| Crystal | Space group | Method | Remark | Excess of the least direct gap over the band gap by DD-r2SCANH [eV] |
|---|---|---|---|---|
| CdBeSe₂ | Pna2₁ | DD-r²SCANH with spin-orbit coupling | - | 0.00 |
| defect chalcopyrite CdAl₂Te₄ | I4̄ | DD-r²SCANH with spin-orbit coupling | - | 0.00 |
| RaMg2(AsO4)2 | R-3 | DD-r²SCANH with spin-orbit coupling | - | 0.00 |
| Al₃BN₄ | Cm | DD-r²SCANH | - | 0.00 |
| MgSiAsP | I2₁2₁2₁ | DD-r²SCANH with spin-orbit coupling | - | 0.00 |
| diamond cubic Si | Fd-3m | DD-r²SCANH | - | 2.03 |
| Rb₂Pt(CN)₄ | Imma | DD-r²SCANH with spin-orbit coupling | - | 0.00 |
| NaPr₃Ge₄O₁₃ | P1̄ | DD-r²SCANH | 4f levels left out | 0.00 |